formula & functional & contact coupling a of ¹³C at C1 [MHz] & nuclear memories per centre & Ramsey time T2* [µs] & Hahn-echo time T2 [ms] \\
\hline
negatively charged NV center with a side-site silicon atom in diamond strained by (+1%, +1%, 0%) with carbon-13 at 0.7% and silicon-29 at 3.5% abundance & our DFT code (PBE, 216 sites) and PyCCE & 123 & 0.262 & 2.61 & 1.42 \\
NV⁻ in 3C-SiC with back Sn, 1.1% ¹³C and 2.7% ²⁹Si & VASP (PBE) and PyCCE & 60.1 & 0.321 & 2.77 & 1.88 \\